Calculated properties

Task: estimate the DFT-r2SCAN result for LaZnSn (space group P63/mmc).
Answer: electrons per atom (filled shells, La 5d) 2.3, band centre from the Fermi level (filled shells, La 5d) -2.19 eV, electrons per atom (filled shells, La 4f) 0.1, band centre from the Fermi level (filled shells, La 4f) -1.61 eV, electrons per atom (filled shells, Zn 3d) 9.9 and band centre from the Fermi level (filled shells, Zn 3d) -7.59 eV

Task: estimate the r²SCAN+rVV10 result for TlS2Cl4 (space group P1).
Answer: electrons per atom (filled shells, Tl 6s) 1.5, band centre from the valence band top (filled shells, Tl 6s) -4.07 eV, electrons per atom (filled shells, Tl 6p) 1.0, electrons per atom (filled shells, S 3p) 3.8, electrons per atom (filled shells, Cl 3p) 5.3 and band centre from the valence band top (filled shells, Cl 3p) -1.99 eV

Q: What does r²SCAN+rVV10 give for ordered Cs0.5Li0.5NpSe2 (space group Cmcm)?
A: The electrons per atom (filled shells, Cs 5p) is 6.0, the band centre from the valence band top (filled shells, Cs 5p) is -8.77 eV, the electrons per atom (filled shells, Np 6d) is 1.9, the electrons per atom (filled shells, Np 5f) is 4.2, the band centre from the valence band top (filled shells, Np 5f) is -0.73 eV and the electrons per atom (filled shells, Se 4p) is 4.7.

Q: What does DFT-r2SCAN give for La2Ir3PtSi4 (space group P-4m2)?
A: The electrons per atom (filled shells, Pt 5d) is 8.9, the band centre from the Fermi level (filled shells, Pt 5d) is -4.46 eV, the electrons per atom (filled shells, Si 3p) is 2.7 and the band centre from the Fermi level (filled shells, Si 3p) is -4.03 eV.

Task: estimate the DFT-r2SCAN result for Ba5Ga3 (space group I4/mcm).
Answer: electrons per atom (filled shells, Ba 5p) 6.0, band centre from the Fermi level (filled shells, Ba 5p) -14.29 eV, electrons per atom (filled shells, Ga 4s) 1.6, band centre from the Fermi level (filled shells, Ga 4s) -5.49 eV, electrons per atom (filled shells, Ga 4p) 3.1 and band centre from the Fermi level (filled shells, Ga 4p) -0.92 eV

Task: estimate the r²SCAN+rVV10 result for Y3In3TiS8 (space group R-3m).
Answer: electrons per atom (filled shells, S 3p) 4.7 and band centre from the Fermi level (filled shells, S 3p) -3.55 eV

Task: estimate the DFT-r2SCAN result for TaMo9 (space group P21/m).
Answer: electrons per atom (filled shells, Ta 5d) 3.9, band centre from the Fermi level (filled shells, Ta 5d) -2.62 eV, electrons per atom (filled shells, Mo 4d) 5.2 and band centre from the Fermi level (filled shells, Mo 4d) -2.85 eV

Task: estimate the DFT-r2SCAN result for Au5InGe (space group P4/mmm).
Answer: electrons per atom (filled shells, Ge 4s) 1.6, band centre from the Fermi level (filled shells, Ge 4s) -9.11 eV, electrons per atom (filled shells, Ge 4p) 3.1 and band centre from the Fermi level (filled shells, Ge 4p) -4.48 eV

Task: estimate the DFT-r2SCAN result for Y5Mg4Ga (space group P4/mmm).
Answer: electrons per atom (filled shells, Y 4d) 2.4, band centre from the Fermi level (filled shells, Y 4d) -1.21 eV, electrons per atom (filled shells, Ga 4s) 1.2, band centre from the Fermi level (filled shells, Ga 4s) -6.29 eV, electrons per atom (filled shells, Ga 4p) 2.5 and band centre from the Fermi level (filled shells, Ga 4p) -1.86 eV

Q: What does DFT-r2SCAN give for Ta4Fe3 (space group P6/mmm)?
A: The electrons per atom (filled shells, Ta 5d) is 4.1, the band centre from the Fermi level (filled shells, Ta 5d) is -2.34 eV, the electrons per atom (filled shells, Fe 3d) is 6.7 and the band centre from the Fermi level (filled shells, Fe 3d) is -2.44 eV.

Q: What does DFT-r2SCAN give for ordered Sc3Hf1.5Zr0.5 (space group P21/m)?
A: The electrons per atom (filled shells, Sc 3d) is 1.8, the band centre from the Fermi level (filled shells, Sc 3d) is -0.97 eV, the electrons per atom (filled shells, Hf 5d) is 3.2, the band centre from the Fermi level (filled shells, Hf 5d) is -1.19 eV, the electrons per atom (filled shells, Zr 4d) is 3.2 and the band centre from the Fermi level (filled shells, Zr 4d) is -1.06 eV.

Task: estimate the r²SCAN+rVV10 result for kesterite-type Cu2ZnGeTe4.
Answer: electrons per atom (filled shells, Cu 3d) 9.8, band centre from the Fermi level (filled shells, Cu 3d) -2.59 eV, electrons per atom (filled shells, Zn 3d) 10, band centre from the Fermi level (filled shells, Zn 3d) -7.62 eV, electrons per atom (filled shells, Ge 4s) 1.5 and band centre from the Fermi level (filled shells, Ge 4s) -9.82 eV